When substitutional La on the Nb site (LaNb) in L12 NbRu3 [Pm-3m, no. 221] (sublattice concentration 1/8) is calculated with r²SCAN (remark: doubtful), the substitutional energy is 2.21 eV.

When substitutional Y on the La site (YLa) in LaIr2Al3 [P6/mmm, no. 191] (sublattice concentration 1/6) is calculated with r2SCAN-L (remark: doubtful: it includes the strain energy of another functional's geometry), the substitutional energy is -0.24 eV.

We ran r2SCAN+D3(BJ) on W substituting for La in delafossite LaCuO2 [R-3m] (1 in 8) (remark: doubtful: it includes the strain energy of another functional's geometry) and found that its substitutional energy is 7.40 eV.

We ran GGA-PBEsol on substitutional F on the O site (F_O) (2-fold site) in BaVO3Cl [Pnma, no. 62] (sublattice concentration 1/24) (remark: doubtful: the cell isn't fully relaxed) and found that its substitutional energy is -0.27 eV.

We ran SG4 on substitutional N on the C site (NC) (site 2 of 2) in W4C3 [I4/mmm, no. 139] (sublattice concentration 1/15) (remark: doubtful: it includes the strain energy of another functional's geometry) and found that its substitutional energy is -0.22 eV.

We ran HSE on substitutional Mg on the In site (MgIn) (8-fold site) in La3Zn8In3 [C2/m, no. 12] (sublattice concentration 1/6) (remark: doubtful: it includes the strain energy of another functional's geometry) and found that its substitutional energy is 0.30 eV.

We ran r2SCAN+rVV10 on Te substituting for Bi in Ba2BiTaO6 [R-3] (1 in 4) and found that its substitutional energy is 2.30 eV.

We ran PET-OMat-S+D3(BJ) (machine-learned potential) on I substituting for Se (next to 3 Hf) in Hf2ZrS4Se2 [P3m1] (1 in 8) and found that its substitutional energy is 0.11 eV.

When substitutional Nb on the Hg site (NbHg) in cinnabar-type HgSe (sublattice concentration 1/12) is calculated with MACE-MPA-0+D3(BJ) (machine-learned potential), the substitutional energy is -0.23 eV.

We ran r²SCAN on substitutional Sn on the Al site (SnAl) (2-fold site) in BaNi2Al9 [P6/mmm, no. 191] (sublattice concentration 1/18) and found that its substitutional energy is 1.33 eV.

We ran r²SCAN on Ni substituting for Co in ThCr2Si2-type LaCo2Si2 [I4/mmm] (1 in 10) and found that its substitutional energy is -0.49 eV.

When substitutional Zr on the La site (ZrLa) in LaRh2Cu4 [I4/mmm, no. 139] (sublattice concentration 1/4) is calculated with HSE, the substitutional energy is 0.79 eV.

We ran PET-OMAD-S (machine-learned potential) on substitutional Zn on the Pd site (ZnPd) in cubic PdSe2 (sublattice concentration 1/8) and found that its substitutional energy is 0.19 eV.

We ran r²SCAN on substitutional Cr on the vanadium site (Cr_V) in Ba2VS4 [P21/m, no. 11] (sublattice concentration 1/4) and found that its substitutional energy is 0.88 eV.

When substitutional Cs on the Ba site (CsBa) in Ba4Sb3 [I-43d, no. 220] (sublattice concentration 1/16) is calculated with MS-B86bl, the substitutional energy is 2.23 eV.

We ran r²SCAN on Li substituting for Zn in Rb2ZnGeSe4 [I-42m] (1 in 4) and found that its substitutional energy is 0.38 eV.

We ran GGA-PBEsol on substitutional La on the Ca site (LaCa) in Sr2CaTaO6 [P21/c, no. 14] (sublattice concentration 1/4) and found that its substitutional energy is -3.10 eV.

When Zr substituting for Ca in Ba2SrCa [Cm] (1 in 9) is calculated with r²SCAN (remark: doubtful: it includes the strain energy of another functional's geometry), the substitutional energy is 2.62 eV.

When substitutional Ca on the Mg site (CaMg) in MgGd3O [R-3m, no. 166] (sublattice concentration 1/6) is calculated with MACE-MPA-0 (machine-learned potential), the substitutional energy is 0.88 eV.

We ran PET-OMat-S (machine-learned potential) on substitutional P on the Te site (PTe) in Co2PtTe4 [I41/amd, no. 141] (sublattice concentration 1/16) and found that its substitutional energy is 0.26 eV.

We ran AM05 on substitutional Fe on the Mn site (FeMn) in TiMnO4 [I-4m2, no. 119] (sublattice concentration 1/5) (remark: doubtful: it includes the strain energy of another functional's geometry) and found that its substitutional energy is 1.74 eV.

When Pd substituting for Ti in A15 Ti3Ir [Pm-3n] (1 in 24) is calculated with r²SCAN, the substitutional energy is -0.67 eV.

When substitutional Ta on the Ti site (TaTi) in HfTiSe3Te [P21/m, no. 11] (sublattice concentration 1/4) is calculated with HSE06+D3(BJ) (remark: doubtful: it includes the strain energy of another functional's geometry), the substitutional energy is 1.36 eV.

We ran vdW-DF-C09 on substitutional Bi on the Ti site (BiTi) (5-fold site) in HfTi2GeO8 [Cm, no. 8] (sublattice concentration 1/6) (remark: doubtful: it includes the strain energy of another functional's geometry) and found that its substitutional energy is 8.03 eV.

When substitutional Rh on the Al site (RhAl) in γ′-Pt3Al (sublattice concentration 1/8) is calculated with r2SCAN+D3(BJ), the substitutional energy is 3.58 eV.

When substitutional Na on the Ca site (NaCa) in CaNi2P2O8 [R-3, no. 148] (sublattice concentration 1/4) is calculated with GGA-PBEsol (remark: doubtful), the substitutional energy is 3.80 eV.

We ran r²SCAN on substitutional Y on the La site (YLa) in CsLaSTe [R3m, no. 160] (sublattice concentration 1/13) and found that its substitutional energy is 0.36 eV.

When Y substituting for Mg (4-fold site) in Mg2SiO4 [Cmc21] (1 in 12) is calculated with r2SCAN+SOC, the substitutional energy is 2.08 eV.

We ran HSE on substitutional Hg on the In site (HgIn) (next to 3 In and 6 La) in La3Co2In4 [P3, no. 143] (sublattice concentration 1/12) (remark: doubtful: it includes the strain energy of another functional's geometry) and found that its substitutional energy is -0.18 eV.

We ran GGA-PBEsol on Au substituting for Cu in Ba2IrCu [R3m] (1 in 7) and found that its substitutional energy is -0.55 eV.

We ran GGA-PBEsol on substitutional In on the B site (InB) (next to 2 C) in boron carbide (B13C2) (sublattice concentration 1/26) and found that its substitutional energy is 2.74 eV.

We ran HSE on substitutional Sb on the Se site (Sb_Se) in Au3VSe4 [P-43m, no. 215] (sublattice concentration 1/16) (remark: doubtful: it includes the strain energy of another functional's geometry) and found that its substitutional energy is 1.14 eV.